At the PET-OMAD-S (machine-learned potential) level, ordered W0.5Mo0.5P1.25As0.75 (#8) (remark: without LO-TO splitting) shows a highest-frequency Γ mode without LO–TO splitting of 474 cm-1.

At the DFT-PBEsol level, V5Mo4 (P-3m1) (remark: without LO-TO splitting) shows a highest-frequency Γ mode without LO–TO splitting of 293 cm-1.

At the MACE-MPA-0 (machine-learned potential) level, MnSnCl6 (#149) (remark: not the ground state; without LO-TO splitting) shows a highest-frequency Γ mode without LO–TO splitting of 253 cm-1.

According to DFT (LDA), PuSn (#225) (remark: not the ground state; without LO-TO splitting) has a highest-frequency Γ mode without LO–TO splitting of 139 cm-1.

At the SevenNet-0 (machine-learned potential) level, Pb2Cd6S7Se (P3m1) (remark: without LO-TO splitting) shows a highest-frequency Γ mode without LO–TO splitting of 267 cm-1.

At the PET-OMat-S (machine-learned potential) level, Fe3Ni5 (R-3m) (remark: without LO-TO splitting) shows a highest-frequency Γ mode without LO–TO splitting of 296 cm-1.

At the DFT (r2SCAN) level, Mn3Si (#223) (remark: doubtful; without LO-TO splitting) shows a highest-frequency Γ mode without LO–TO splitting of 400 cm-1.

According to SevenNet-0 (machine-learned potential), SrAg2GeO4 (#23) (remark: without LO-TO splitting) has a highest-frequency Γ mode without LO–TO splitting of 618 cm-1.